First-principles data

formula; space group; case; theory; remark; result
rhombohedral yttrium bismuth telluride (YBiTe3); R3m; -; r2SCAN and r2SCAN+rVV10; signs depend on the cell's orientation; "r33^ion 12.8 pm/V; r22^ion -6.19 pm/V; r51^ion -4.90 pm/V; r13^ion 2.02 pm/V"
orthorhombic Al2GeO4F2; Pnma; evaluated at temperature T = 600 K; r²SCAN; -; "a-axis κph within one 100 nm crystallite 6.6 W/m·K; intragranular κ_lat along the b axis (grain size 100 nm) 6.8 W/m·K; lattice thermal conductivity along the c axis within a single 100 nm grain 6.9 W/m·K"